Calculated properties

Pd2Au3In8 (space group Cmmm), (100) surface, 9.2 Å film; N12; E_vac − EF: 3.76 eV